Computed values

[optB88-vdW//r2SCAN+rVV10] clean (110) surface of tungsten, H2 adsorbed on a full inhibitor layer of pyrrole (bound by pyrrole → C4H4N* + ½ H2; 4.7 per nm²), in-plane cell area 1.48 nm² (remark: r2SCAN+rVV10 missed its lab check on layers' densities and losses): adsorption energy for molecular (undissociated) adsorption, negative if favourable = -0.05 eV
[optB88-vdW//r2SCAN+rVV10] bare TiN(100), RuO4 adsorbed on a full inhibitor layer of butanal (bound by butanal → C4H7O* + ½ H2; 5.6 per nm²), less one molecule per cell,, 1.78 nm² cell (remark: not checked against measurements): adsorption energy for molecular (undissociated) adsorption, negative if favourable = -2.41 eV